DFT results

formula; space group; system; theory; remark; result
beta-silicon nitride; P6₃/m; Mg replacing Si (MgSi), net spin 1 μB at charge -1 and 0 μB at charge -2; HISS; such values missed their lab check; "FWHM at 0 K of the luminescence from electron capture by a centre of charge -1 0.71 eV; 0 K emission peak width (FWHM) for capture of a VBM hole by the -2 charge state 0.65 eV"
4H-SiC; P63mc; vacancy of Si, on the quasi-cubic site of Si, net spin 3 μB at charge -1 and 2 μB at charge -2, in a metastable form at charge -1; HISS; such values missed their lab check; 0 K emission peak width (FWHM) for capture of a VBM hole by the -2 charge state 0.42 eV
α-quartz SiO2; P3221; Se on O's site, net spin 1 μB at charge +1 and 0 μB at charge 0; r2SCAN; such values missed their lab check; FWHM at 0 K of the luminescence from electron capture by a centre of charge +1 0.62 eV
monoclinic hafnium dioxide; P2₁/c; Te replacing O (TeO), on the O site with 4 Hf neighbours at a mean 2.20 Å, net spin 1 μB at charge +5 and 0 μB at charge +4, in a metastable form at charge +4; r2SCAN; "it has rearranged away from the named sites; one charge is never the lowest (negative U); an unsure charge correction; such values missed their lab check"; FWHM at 0 K of the luminescence from electron capture by a centre of charge +5 0.46 eV
diamond cubic silicon; -; divacancy (VSi–VSi), net spin 1 μB at charge +1 and 0 μB at charge 0; HISS; "may be a broken-symmetry spin state; such values missed their lab check"; "FWHM at 0 K of the luminescence from electron capture by a centre of charge +1 0.13 eV; 0 K emission peak width (FWHM) for capture of a VBM hole by the 0 charge state 0.07 eV"
α-gallium(III) nitride; -; N antisite on the Ga site (NGa), net spin 1 μB at charge +1 and 0 μB at charge 0; r2SCAN; such values missed their lab check; 0 K emission peak width (FWHM) for capture of a VBM hole by the 0 charge state 0.40 eV
zinc-blende SiGe; F-43m; vacancy-B pair (VSi–BGe), an ordered alloy, net spin 2 μB at charge -1 and 1 μB at charge -2; DD-r2SCAN; "the spin is unsure; the pair isn't bound at some charges; such values missed their lab check"; 0 K emission peak width (FWHM) for capture of a VBM hole by the -2 charge state 0.11 eV
corundum (aluminium oxide); -; Rh in an interstitial position (Rhᵢ), net spin 2 μB at charge +1 and 1 μB at charge 0; HISS; such values missed their lab check; "FWHM at 0 K of the luminescence from electron capture by a centre of charge +1 0.54 eV; 0 K emission peak width (FWHM) for capture of a VBM hole by the 0 charge state 0.67 eV"